Crystal, Symmetry, Theory, Remark, Result
hexagonal Hf3NiSn2Zr3, No. 189, r2SCAN meta-GGA, "metallic, and in good metals electrons carry most of the heat", bulk over shear modulus 1.89; longitudinal sound speed 4.65 km/s; transverse sound speed 2.59 km/s; mean sound speed 2.88 km/s; Debye temperature 310 K; minimum lattice thermal conductivity 0.72 W/(m K)
triclinic C15H13KN2OS2, No. 2, r²SCAN+rVV10, -, distance to the next valence band 0.10 eV